DFT results

Within DD-PBE0, N on O's site in amorphous In-Ga-Zn oxide (In:Ga:Zn = 2:1:1) (at an O site originally bonded to Ga at 1.83 Å, Ga at 1.84 Å, Zn at 2.03 Å, Fermi level at the conduction band minimum, against ½N2 and ½O2) (remark: a learned potential made the glass; not checked against measurements, and a related check on crystals missed; a single hole may be bound too weakly; one site in one model) is found to have a formation energy of the defect in the 0 charge state of 4.81 eV.
O_i in a-In-Ga-Zn-O (In:Ga:Zn = 3:1:1) (at a site where it rests at charge 0 as a peroxide ion, with O bonded to In at 2.19 Å, In at 2.25 Å, and O bonded to Zn at 2.05 Å, In at 2.23 Å, Fermi level at the conduction band minimum, against ½O2) was studied in HSE06 (relaxed in HSE06) (remark: a learned potential made the glass; not checked against measurements, and a related check on crystals missed; one site in one model; includes a lasting rearrangement of the glass), where its formation energy of the defect in the -2 charge state equals -0.40 eV.
near-interfacial V_O in model 2 of an amorphous SiO<sub>2</sub>/InGaZnO<sub>4</sub> bilayer, both layers amorphous (1.7 Å into the amorphous SiO2 from interface 1, at a site bonded to 2 Si, Fermi level at the VBM of amorphous InGaZnO4, against O2 molecules) was studied in HISS (remark: one site in one model; not checked against measurements), where its formation energy, charge state 0 equals 6.24 eV.
Within RPBE//rev-vdW-DF2, the cyclo-CH<sub>2</sub>CH<sub>2</sub>CH<sub>2</sub>CHCHCH adsorption structure on Cu(111) (remark: the same calculation in rev-vdW-DF2 missed its lab check) is found to have an energy of formation from CH<sub>4</sub>(g) and H<sub>2</sub>(g) of 7.47 eV.
Within r2SCAN+rVV10//rev-vdW-DF2, Ni(CH3N(CH3)CH2C(CH3)O) adsorbed on Ni/Si-terminated NiSi(010) (axes b < a < c) (remark: the same calculation in rev-vdW-DF2 missed its lab check) is found to have a ΔE<sub>form</sub>, energy zero set by solid Ni and CH<sub>4</sub>, H<sub>2</sub>O, NH<sub>3</sub> and H<sub>2</sub> gases of 2.52 eV.
interstitial O in amorphous In-Ga-Zn oxide (In:Ga:Zn = 5:1:6) (at a site where it rests at charge 0 as a peroxide ion, with O bonded to Zn at 2.15 Å, In at 2.26 Å, Zn at 2.45 Å, and O bonded to Zn at 2.01 Å, In at 2.23 Å, Ga at 2.32 Å, Fermi level at the conduction band minimum, against ½O2) was studied in DD-PBE0 (remark: a learned potential made the glass; not checked against measurements, and a related check on crystals missed; one site in one model), where its formation energy of the defect in the 0 charge state equals 0.76 eV and its formation energy of the defect in the -2 charge state equals -0.73 eV.
CH<sub>3</sub>CCHCCH<sub>3</sub>(ads) on Al-terminated CuAl<sub>2</sub>(001), θ phase was studied in optB88-vdW//rev-vdW-DF2 (remark: the same calculation in rev-vdW-DF2 missed its lab check), where its energy of formation from CH<sub>4</sub>(g) and H<sub>2</sub>(g) equals 4.06 eV.
CHNH adsorbed on the Al-terminated RuAl(100) surface was studied in rev-vdW-DF2 (remark: this method missed its lab check), where its formation energy referenced to gas-phase CH<sub>4</sub>, NH<sub>3</sub> and H<sub>2</sub> equals 1.13 eV.